Computed values

At the r²SCAN level, AlInGa6Sb8 (F-43m) (at 1 GPa) shows a volume per atom of 29.2 Å^3/atom.